Calculated properties

When hydrochlorothiazide form I (C$_7$H$_8$ClN$_3$O$_4$S$_2$) is calculated with hybrid DFT (HSE06), the theoretical smallest direct band-gap energy E$_g$,dir is 4.29 eV and the theoretical electronic band gap E$_g$ with SOC included is 4.27 eV.
When the copper platinum chloride CuPtCl$_4$ in C2/c is calculated with r2SCAN+rVV10, the theoretical smallest direct band-gap energy E$_g$,dir is 0.22 eV and the theoretical electronic band gap E$_g$ with SOC included is 0.11 eV.
When the francium potassium niobium telluride Fr$_2$KNbTe$_4$ in I-42m is calculated with hybrid DFT (HSE06), the theoretical smallest direct band-gap energy E$_g$,dir is 1.85 eV, the theoretical electronic band gap E$_g$ with SOC included is 1.69 eV and the theoretical min. direct gap (incl. SOC) is 1.69 eV.
When IrSbS in Pca2$_1$ is calculated with GW (G0W0 from r2SCAN), the theoretical smallest direct band-gap energy E$_g$,dir is 2.18 eV, the quasiparticle weight at the valence band maximum is 0.78, the quasiparticle weight at the conduction band minimum is 0.79, the theoretical electronic band gap E$_g$ with SOC included is 1.61 eV and the theoretical min. direct gap (incl. SOC) is 2.09 eV.